First-principles data

Li2ZrWO6 in R3, Nb substituting for W, 1 in 4; BLYP (remark: doubtful: it includes the strain energy of another functional's geometry); substitution energy 0.60 eV
tetragonal Al₈AsP₃Sb₄ in I4̄m2; PBE; mean electron effective mass 0.17 m_e
monoclinic Sn₃Ge₃SeS₂Te₃ (010) in Cm, 6.2 Å film; PBE; electron affinity 3.99 eV
L12 Pt₃Pb, Al_{Pb}, 1 in 8; PBEsol; substitution energy -2.49 eV
w-BN in P63mc, (11-20) surface, 5.1 Å film; PBEsol; surface energy 2.47 J/m2
tetragonal BiSi₂NbO₈ (100) in I4̄m2, 6.9 Å film; PBE; mean distance to the nearest neighbour 1.737 Å; distance between the film's outermost nuclei 5.911 Å; shortest distance between two atoms 1.613 Å
monoclinic Hf₃ZrSe₇Te in Cm, 2D sheet, 1 layer; LDA (remark: doubtful); work function 5.28 eV
trigonal Cd₄S₂SeTe in P3m1, Au_{Cd} (next to 1 S and 3 Se), 1 in 16; PBE; calculated gap between filled and empty levels 0.000 eV
orthorhombic CoAgSn₂ (010) in Pmn2₁, 6.9 Å film; PET-OMat-S (machine-learned potential); surface energy 0.51 J/m2
orthorhombic Ca₂GaSn (010) in Amm2, 6.8 Å film; LDA; work function 3.40 eV
zinc-blende AlP in F-43m, neutral Al interstitial, 54-atom cell, Al-rich; PBE+D3(BJ) (remark: doubtful: it includes the strain energy of another functional's geometry); formation energy 3.75 eV
wurtzite-stannite silver zinc tin sulfide, As_{S} (site 1 of 3), 1 in 16; LDA; net spin moment of the cell 0.923 μB; largest spin moment on one atom 0.408 μB
trigonal ordered MoS₁.₅Te₀.₅ in P3m1, neutral Liᵢ, 36-atom cell, from the pure elements; LDA (remark: doubtful: it includes the strain energy of another functional's geometry); formation energy -0.53 eV
SnPtS4 in C2/m, sheet, 2 layers; GLLB-SC; hole mass (harmonic mean over directions) 0.506 m_e
NiAs-type titanium monosulfide (101̄0), 5.6 Å film; PBE; density of states within about 0.2 eV of the Fermi level 0.651 states/eV per atom
monoclinic PdPtGeSi in Pm; AM05 (remark: doubtful: it includes the strain energy of another functional's geometry); formation energy -0.59 eV/atom